First-principles data

| Crystal | Symmetry | Case | Functional | Remark | Mean electron mass [m_e] |
|---|---|---|---|---|---|
| orthorhombic TiGe₃O₈ | Immm, no. 71 | - | vdW-DF-cx | doubtful | 0.45 |
| ordered In₀.₅Ga₀.₅S | - | freestanding sheet | PBE | - | 0.24 |
| tetragonal LaSH | P4/nmm, no. 129 | - | r2SCAN+rVV10 | - | 0.43 |
| triclinic NaH₂P₃O₉ | P1̄, no. 2 | - | r2SCAN | - | 0.57 |
| orthorhombic LaNbO₄ (lanthanum orthoniobate) | Pmc2₁, no. 26 | - | PBE | - | 2.06 |
| orthorhombic CuAlSiO₄ | I2₁2₁2₁, no. 24 | pressurized to 3 GPa | PBEsol | - | 0.46 |
| orthorhombic TlNbO₄ | Cmmm, no. 65 | - | mBJ | - | 0.43 |
| orthorhombic AuAlF₄ | Cmmm, no. 65 | - | PBEsol | - | 0.79 |
| YSc2Al3N6 | Cm | - | PBE | - | 0.34 |
| CaAl2ZrO6 | P4/mmm | on the lattice of SrAl2ZrO6 | r2SCAN | - | 0.66 |
| Ba4PdO6 | R-3c | +2.4% biaxial strain in the (10-10) plane | LAK | doubtful | 2.33 |
| monoclinic TiSi₂O₆ | C2, no. 5 | - | PBEsol | doubtful | 5.70 |
| monoclinic ordered Sc₀.₆₂₅In₀.₂₅Ga₀.₁₂₅N | Cm, no. 8 | -0.75% [100] uniaxial strain | LAK | - | 0.48 |
| MgSnTa2O8 | Amm2 | -0.5% biaxial strain in the (010) plane | r2SCAN | - | 1.07 |
| orthorhombic TiSiO₄ (titanium orthosilicate) | Cmmm, no. 65 | - | PBEsol+U | - | 0.89 |
| tetragonal SnMgS₂ | P4mm, no. 99 | - | rSCAN | - | 0.28 |
| rhombohedral Tl₃SbO₃ | R3m, no. 160 | - | PBE | - | 0.60 |
| hexagonal Ba₃PBi | P6̄m2, no. 187 | - | PBE+D3(BJ) | doubtful: the gap is so narrow that the bands may be inverted | 0.19 |
| monoclinic AuAlSSe | Cc, no. 9 | at the lattice parameters of AgAlSSe | PBEsol | - | 0.42 |
| rhombohedral GeSi₁₃ | R3m, no. 160 | biaxially strained by +1% in the (0001) plane | optB88-vdW | - | 0.28 |
| orthorhombic ordered Mg₀.₅Zn₀.₅S₀.₇₅Se₀.₂₅ | Amm2, no. 38 | biaxially strained by +2% in the (100) plane | optB88-vdW | - | 0.18 |
| W₂MoS₄Se₂ | - | freestanding sheet, both in-plane lattice constants changed by +2% | PBEsol | - | 0.35 |
| W3MoS8 | Imm2 | - | GFN1-xTB (tight binding) | - | 0.83 |
| monoclinic LuScTa₂Se₈ | Cm, no. 8 | biaxially strained by -3% in the (010) plane | PBE | - | 0.38 |
| orthorhombic ordered W₀.₂₅Mo₀.₇₅Te₂ | Imm2, no. 44 | biaxially strained by -3.6% in the (001) plane | rev-vdW-DF2 | - | 0.45 |
| Sr3ReH7 | P63/mmc | +3% uniaxial strain along [0001] | GLLB-SC | - | 0.97 |
| orthorhombic SrCaAsI | Pmm2, no. 25 | biaxially strained by +1% in the (001) plane | optB88-vdW | - | 0.27 |
| trigonal ordered BeZnS₁.₅Se₀.₅ | P3m1, no. 156 | - | PBEsol | doubtful | 0.24 |
| monoclinic CsLuC₂O₆ | C2/c, no. 15 | -2% [100] uniaxial strain | r2SCAN+D4 | - | 1.06 |
| rhombohedral KAsO₂ (potassium metaarsenite) | R3̄m, no. 166 | - | rev-vdW-DF2 | - | 0.38 |
| trigonal InAl₅As₆ | P3m1, no. 156 | - | AM05 | doubtful | 0.33 |
| LiAsZr2O6 | P4/mmm | - | mBJ | - | 0.65 |